{"compound": "Al-substituted rutile TiO2 (8-f.u. supercell, 2 Al_Ti, 1 oxygen vacancy)", "system": "coherent epitaxial (100) film on RuO2, most stable of the arrangements tested, P1 structure, in the ideal rutile frame", "method": "PBEsol on r²SCAN+rVV10 geometries", "remark": "not checked against measurements; functionals give different space groups", "avg. Al Born effective charge (BEC, aa component) [e]": 3.49, "⟨Z*bb⟩ of Al [e]": 3.50, "average c-axis Born charge of aluminum [e]": 3.50, "avg. Ti Born effective charge (BEC, aa component) [e]": 5.26, "⟨Z*bb⟩ of Ti [e]": 5.28, "average c-axis Born charge of titanium [e]": 6.04}